r²SCAN gives interstitial fluorine next to a substitutional carbon impurity in diamond cubic silicon (Fd-3m) (net charge +1 e) (remark: such values missed their lab check; one k-point can split like atoms by about 0.3 eV; the frozen core may make Si's shifts 10 to 20% too large) an initial-state E_B(defective) − E_B(pristine) for Si 2p, averaged over 2 atoms 3.7 Å from the defect center of 0.25 eV, an initial-state E_B(defective) − E_B(pristine) for Si 2p, averaged over 2 atoms 4.4 Å from the defect center of 0.26 eV, an initial-state Si 2p BE shift vs. pristine bulk (one atom, 4.8 Å from defect center) of 0.32 eV and an initial-state Si 2p BE shift vs. pristine bulk (one atom, 5.0 Å from defect center) of 0.39 eV.